Simulation summary

Si(111) terminated with one H per outermost Si atom, etch step (*Si)GeH2(OH) + HF(g) → *SiH + GeH2F(OH)(g) (HF breaking the last Ge-Si back bond), surface unit cell of 1.15 nm² by HSE06-D3(BJ)//r²SCAN+rVV10 (remark: not checked against measurements) => reactant adsorption energy before reaction (negative means binding) -0.52 eV, ΔE (separated reactants → separated products) -0.02 eV, reaction energy with products still adsorbed, relative to the separated reactants -0.27 eV, ΔE<sub>des</sub> of the gaseous product 0.25 eV
α-cristobalite SiO2(101) with 4.9 single silanols per nm², reaction O-Hf(NEtMe)3* + AcOH → O-Hf(NEtMe)2(OAc)* + HNEtMe (co-reactant's ligand exchange; following O-H* + Hf(NEtMe)4 → O-Hf(NEtMe)3* + HNEtMe; the grafted Hf is bonded to one O and one OH of the surface), 1.63 nm² cell by rev-vdW-DF2//r²SCAN+rVV10 (remark: not checked against measurements) => reactant adsorption energy (negative if bound) -0.80 eV, best-site reaction energy including product desorption, from separated reactants to separated products (best of the sites found) -1.15 eV